formula  symmetry  case  method  remark  result
Mo  Im-3m, cubic  interstitial B paired with Cu substituting for Mo, supercell of 108 sites, pair distance 3.51 Å, 2 shared host neighbours, B with 6 neighbouring Mo  PBEsol on rescaled r²SCAN geometries  not checked against measurements; the interaction reaches far, so further shells and periodic images may matter  binding energy (positive for attraction) 0.119 eV
Cu  Fm-3m, cubic  pair of substitutional Ti and F atoms on the Cu sublattice, 108-site supercell, pair separation 1.90 Å, lattice-site separation 2.53 Å, 4 common host neighbors  RPBE on rescaled r²SCAN geometries  the same calculation in r2SCAN missed its lab check on indium's pairs in Cu and Ag  binding energy (positive for attraction) 0.793 eV
Ru  P63/mmc, hexagonal  interstitial O paired with Ta substituting for Ru, supercell of 96 sites, pair distance 3.13 Å, 2 shared host neighbours, O with 4 neighbouring Ru  RPBE on rescaled r²SCAN geometries  not checked against measurements; may not be converged with the k-mesh  binding energy (positive for attraction) -0.017 eV
Al  Fm-3m, cubic  interstitial H paired with Si substituting for Al, 108-atom host supercell  RPBE on rescaled r²SCAN geometries  not checked against measurements  binding energy E_b in the most energetically favorable arrangement identified (positive values indicate attraction) 0.005 eV
Rh  Fm-3m, cubic  interstitial N paired with Cu substituting for Rh, supercell of 108 sites, pair distance 2.03 Å, 4 shared host neighbours, N with 5 neighbouring Rh  r²SCAN  not checked against measurements  binding energy (positive for attraction) 0.174 eV